Computed values

SmCuSb2 (space group #129) was studied in GGA-PBEsol, where its calculated density equals 8.43 g/cc, its formation energy ΔEcp relative to the most competing phases equals -13 meV/atom and its D(EF) equals 0.27 per eV per atom.